Cd_Ga at a c-type screw threading dislocation in Ga1 N1 (P63mc, hexagonal) (b = [0001], u = [0001], lowest-energy core of those found, linear defect density 1/(10.4 Å)) was studied in DFT (r2SCAN) (remark: this method missed its lab check in Si), where its segregation energy from the bulk (charge state -1) to the dislocation core (charge state 0), Fermi level at mid-gap, sign chosen so that positive means attraction equals 1.39 eV, its dislocation binding energy of the defect with charge +1, positive if attractive equals 3.38 eV, its dislocation binding energy of the defect with charge 0, positive if attractive equals 2.36 eV and its dislocation binding energy of the defect with charge -1, positive if attractive equals 1.33 eV. Within DFT (r2SCAN), an In atom (bonded to 5 O; to 6 O without the defect; 2.18 Å from the defect) at an O vacancy with one H 2.8 Å away (charge -1; as H on metal; the missing O was bonded to 2 In and 2 Ga; the metals nearest to the vacant site are In at 1.8 Å, Ga at 1.9 Å, In at 2.2 Å, Ga at 2.5 Å and Ga at 3.6 Å) in a-InGaO (In:Ga = 2:1) (remark: not checked against measurements; a learned potential made the glass; metals trap two of the electrons, and in HSE06 such forms are almost never as stable as charge +1; includes a lasting rearrangement of the glass; without the cell's charged background, about 0.2 eV higher per unit of positive charge; with the core hole its sign may differ) is found to have an initial-state ΔBE(In 1s) vs. the In mean in the defect-free film of -0.06 eV and an initial-state In 1s core-level shift (CLS) from the same atom's binding energy in the pristine structure of 0.10 eV. the reaction NH3* + O* → NH2* + OH* on Al/Cu-terminated η2-CuAl(001) (axes b < c < a) was studied in harmonic transition-state theory on RPBE//rev-vdW-DF2, where its log10 kb (s⁻¹ per site, unit coverages) at 300 °C equals 10.7. The Na–Al complex (Na_i–Al_Si) in low quartz (SiO2) (charge +1, spin 1/2, about C1 symmetry, nucleus: Na with 6 O at 2.18 to 2.55 Å, part of the defect, 3.45 Å from the atom with the most spin) was studied in hybrid DFT (HSE06) (remark: HSE06, which gave the structure, may spread the hole too far; the isotropic part lacks core polarization), where its ²³Na A-tensor eigenvalue with the smallest absolute value equals -0.29 MHz, its A(²³Na) principal component of intermediate magnitude equals -0.47 MHz and its principal ²³Na hyperfine coupling constant (largest in magnitude) equals 0.72 MHz.